Relaxed structures from a DFT study of the gas-phase ligand exchange Sc(N(CH3)2)3 + BH3 → ScH(N(CH3)2)2 + BH2N(CH3)2

They can include metastable forms and fragments. Learned potentials proposed many of the starting structures.

An intermediate (1 B, 6 C, 21 H, 3 N and 1 Sc atoms, singlet), relaxed in ωB97X-D3(BJ):
32
pbc="F F F"
Sc -0.11 0.336 0.329
C 0.926 1.927 -1.973
H 1.098 3.024 -1.968
H 1.824 1.454 -1.538
H 0.875 1.611 -3.035
N -0.266 1.549 -1.24
C -1.465 2.09 -1.846
H -2.36 1.794 -1.274
H -1.449 3.198 -1.884
H -1.601 1.733 -2.888
C -0.457 -2.854 0.427
H 0.296 -3.23 -0.285
H -1.233 -3.631 0.559
H 0.029 -2.699 1.401
N -1.042 -1.6 -0.046
C -1.702 -1.788 -1.34
H -2.1 -0.829 -1.7
H -0.987 -2.168 -2.088
H -2.54 -2.504 -1.259
C 2.462 1.666 1.292
H 2.578 2.162 2.278
H 3.479 1.391 0.946
H 2.065 2.421 0.594
N 1.578 0.519 1.371
C 2.043 -0.443 2.349
H 1.345 -1.293 2.429
H 2.129 0.001 3.361
H 3.039 -0.857 2.089
B -1.978 -0.928 1.029
H -2.327 0.16 0.534
H -1.225 -0.636 1.981
H -2.926 -1.576 1.395
